| Formula | Case | Method | Remark | Initial-state O 1s core-level shift (CLS) from the mean O binding energy in the defect-free film [eV] | Defect-induced initial-state shift in the O 1s binding energy of the same atom [eV] |
|---|---|---|---|---|---|
| a-InGaZnO4 (cooling rate 3 K/ps) | O atom (bonded to 3 In and 1 Ga; 3.81 Å from the defect) at an O vacancy holding one H (charge -1; as H on metal; the missing O was bonded to 2 In and 1 Ga; nearest metals Ga at 1.5 Å, In at 1.8 Å, In at 2.3 Å, Zn at 3.1 Å and Zn at 3.2 Å) | DFT-r2SCAN | not checked against measurements; a learned potential made the glass; it may ionize in a larger cell; metals trap two of the electrons, and in HSE06 such forms are almost never as stable as charge +1; without the cell's charged background, about 0.2 eV higher per unit of positive charge; with the core hole its sign may differ | 0.64 | -0.21 |